The removal of one surface atom as GeS(g) on bare buckled-dimer Ge(100), p(2×2) cell, following sulfur adsorption to 3.1 × 10¹⁴ cm⁻² (1.28 nm² supercell) was studied in r2SCAN+rVV10 (remark: not checked against measurements; a rebuilt layer, which a real surface needn't reach; an upper bound), where its lowest removal energy found among the sites, with any ligands supplied by the surface equals 3.01 eV.